{"formula": "RbMg(CO3)2", "sg": "C2/c, No. 15", "xc": "DFT-r2SCAN", "average QTAIM charge of Rb [e]": 0.89, "average QTAIM charge of Mg [e]": 1.80, "average QTAIM charge of C [e]": 2.42, "average QTAIM charge of O [e]": -1.26}
{"formula": "GaHTe", "sg": "Cm, No. 8", "xc": "r²SCAN+rVV10", "average QTAIM charge of Ga [e]": 0.50, "average QTAIM charge of H [e]": -0.01, "average QTAIM charge of Te [e]": -0.49}
{"formula": "ZrPt2Cu2", "sg": "C2/m, No. 12", "xc": "DFT-r2SCAN", "average QTAIM charge of Zr [e]": 1.82, "average QTAIM charge of Pt [e]": -0.92, "average QTAIM charge of Cu [e]": 0.02}
{"formula": "Cs2CrBr2Cl2", "sg": "Cmce, No. 64", "xc": "r²SCAN+U+rVV10", "average QTAIM charge of Cs [e]": 0.85, "average QTAIM charge of Cr [e]": 1.33, "average QTAIM charge of Br [e]": -0.74, "average QTAIM charge of Cl [e]": -0.77}
{"formula": "panichiite (ammonium stannic chloride)", "xc": "r²SCAN+rVV10", "average QTAIM charge of N [e]": -1.13, "average QTAIM charge of H [e]": 0.50, "average QTAIM charge of Sn [e]": 2.14, "average QTAIM charge of Cl [e]": -0.64}
{"formula": "BaSr4Co2N4", "sg": "P4/ncc", "xc": "DFT-r2SCAN", "average QTAIM charge of Ba [e]": 1.31, "average QTAIM charge of Sr [e]": 1.39, "average QTAIM charge of Co [e]": 0.04, "average QTAIM charge of N [e]": -1.74}
{"formula": "NaCrTi2O6", "sg": "C2/c", "xc": "r²SCAN+U", "average QTAIM charge of Na [e]": 0.90, "average QTAIM charge of Cr [e]": 1.89, "average QTAIM charge of Ti [e]": 2.32, "average QTAIM charge of O [e]": -1.24}
{"formula": "Sr5Mg4Ga", "sg": "P4/mmm, No. 123", "xc": "DFT-r2SCAN", "average QTAIM charge of Sr [e]": 1.16, "average QTAIM charge of Mg [e]": -1.06, "average QTAIM charge of Ga [e]": -1.58}
{"formula": "C10H11NO4", "sg": "P-1, No. 2", "xc": "r²SCAN+rVV10", "average QTAIM charge of C [e]": 0.48, "average QTAIM charge of H [e]": 0.13, "average QTAIM charge of O [e]": -1.23, "average QTAIM charge of N [e]": -1.32}
{"formula": "LaYPt4In2", "sg": "P-6m2, No. 187", "xc": "DFT-r2SCAN", "average QTAIM charge of La [e]": 1.62, "average QTAIM charge of Y [e]": 1.83, "average QTAIM charge of Pt [e]": -1.17, "average QTAIM charge of In [e]": 0.61}
{"formula": "TaPdPt4", "sg": "C2/m", "xc": "DFT-r2SCAN", "average QTAIM charge of Ta [e]": 1.85, "average QTAIM charge of Pd [e]": -0.06, "average QTAIM charge of Pt [e]": -0.45}
{"formula": "Nb2VRu", "sg": "P4/mmm, No. 123", "xc": "DFT-r2SCAN", "average QTAIM charge of Nb [e]": 0.50, "average QTAIM charge of V [e]": 0.25, "average QTAIM charge of Ru [e]": -1.24}
{"formula": "TiNi4Pt3", "sg": "I4/mmm, No. 139", "xc": "DFT-r2SCAN", "average QTAIM charge of Ti [e]": 1.54, "average QTAIM charge of Ni [e]": 0.08, "average QTAIM charge of Pt [e]": -0.62}
{"formula": "Zr3NiRh2", "sg": "Cmmm, No. 65", "xc": "DFT-r2SCAN", "average QTAIM charge of Zr [e]": 1.50, "average QTAIM charge of Ni [e]": -1.25, "average QTAIM charge of Rh [e]": -1.63}
{"formula": "Ca2Zn3Ga", "sg": "Fmmm, No. 69", "xc": "DFT-r2SCAN", "average QTAIM charge of Ca [e]": 1.37, "average QTAIM charge of Zn [e]": -0.62, "average QTAIM charge of Ga [e]": -0.88}
{"formula": "Y4PTe2Se", "sg": "P2/m", "xc": "r²SCAN+rVV10", "average QTAIM charge of Y [e]": 1.70, "average QTAIM charge of P [e]": -2.23, "average QTAIM charge of Te [e]": -1.45, "average QTAIM charge of Se [e]": -1.67}
{"formula": "UPdSi", "sg": "Pnma, No. 62", "xc": "DFT-r2SCAN", "average QTAIM charge of U [e]": 1.47, "average QTAIM charge of Pd [e]": -0.97, "average QTAIM charge of Si [e]": -0.49}
{"formula": "Cs2KIrI6", "sg": "Fm-3m", "xc": "r²SCAN+rVV10", "average QTAIM charge of Cs [e]": 0.85, "average QTAIM charge of K [e]": 0.80, "average QTAIM charge of Ir [e]": 0.27, "average QTAIM charge of I [e]": -0.46}
{"formula": "Y3PdO6", "sg": "R-3", "xc": "DFT-r2SCAN", "average QTAIM charge of Y [e]": 2.22, "average QTAIM charge of Pd [e]": 1.23, "average QTAIM charge of O [e]": -1.31}
{"formula": "YBiO2Se", "sg": "P21/m", "xc": "DFT-r2SCAN", "average QTAIM charge of Y [e]": 2.16, "average QTAIM charge of Bi [e]": 1.79, "average QTAIM charge of O [e]": -1.34, "average QTAIM charge of Se [e]": -1.27}
{"formula": "Zr2Fe2In", "sg": "Cmmm, No. 65", "xc": "DFT-r2SCAN", "average QTAIM charge of Zr [e]": 1.32, "average QTAIM charge of Fe [e]": -0.94, "average QTAIM charge of In [e]": -0.76}
{"formula": "Sc3Mg3PdGe2", "sg": "P-62m, No. 189", "xc": "DFT-r2SCAN", "average QTAIM charge of Sc [e]": 1.50, "average QTAIM charge of Mg [e]": 1.48, "average QTAIM charge of Pd [e]": -3.74, "average QTAIM charge of Ge [e]": -2.60}
{"formula": "Na4LaAc3Te8", "sg": "R-3m, No. 166", "xc": "r²SCAN+rVV10", "average QTAIM charge of Na [e]": 0.86, "average QTAIM charge of La [e]": 1.77, "average QTAIM charge of Ac [e]": 1.91, "average QTAIM charge of Te [e]": -1.37}
{"formula": "Fe3Ni2Pt4", "sg": "C2/m", "xc": "DFT-r2SCAN", "average QTAIM charge of Fe [e]": 0.78, "average QTAIM charge of Ni [e]": 0.22, "average QTAIM charge of Pt [e]": -0.69}
{"formula": "Ag2ZrIn", "sg": "Fm-3m, No. 225", "xc": "DFT-r2SCAN", "average QTAIM charge of Ag [e]": -0.79, "average QTAIM charge of Zr [e]": 1.51, "average QTAIM charge of In [e]": 0.07}
{"formula": "HgCdZnF6", "sg": "P-31c", "xc": "DFT-r2SCAN", "average QTAIM charge of Hg [e]": 1.34, "average QTAIM charge of Cd [e]": 1.54, "average QTAIM charge of Zn [e]": 1.52, "average QTAIM charge of F [e]": -0.73}
{"formula": "C30H32N6O2", "sg": "P-1", "xc": "r²SCAN+rVV10", "average QTAIM charge of C [e]": 0.14, "average QTAIM charge of H [e]": 0.04, "average QTAIM charge of O [e]": -1.17, "average QTAIM charge of N [e]": -0.55}
{"formula": "NiPd4Zn5", "sg": "P4/mmm, No. 123", "xc": "DFT-r2SCAN", "average QTAIM charge of Ni [e]": -0.19, "average QTAIM charge of Pd [e]": -0.48, "average QTAIM charge of Zn [e]": 0.43}
{"formula": "NbAu4Zn", "sg": "P4/mmm", "xc": "DFT-r2SCAN", "average QTAIM charge of Nb [e]": 1.19, "average QTAIM charge of Au [e]": -0.46, "average QTAIM charge of Zn [e]": 0.65}
{"formula": "GaOsO4", "sg": "I41md, No. 109", "xc": "DFT-r2SCAN", "average QTAIM charge of Ga [e]": 2.05, "average QTAIM charge of Os [e]": 2.41, "average QTAIM charge of O [e]": -1.12}
{"formula": "HfZrSbAs", "sg": "P-3m1, No. 164", "xc": "DFT-r2SCAN", "average QTAIM charge of Hf [e]": 1.59, "average QTAIM charge of Zr [e]": 1.55, "average QTAIM charge of Sb [e]": -1.33, "average QTAIM charge of As [e]": -1.81}
{"formula": "Pb2GaSbS5", "sg": "Cmc21, No. 36", "xc": "DFT-r2SCAN", "average QTAIM charge of Pb [e]": 1.11, "average QTAIM charge of Ga [e]": 1.27, "average QTAIM charge of Sb [e]": 1.27, "average QTAIM charge of S [e]": -0.95}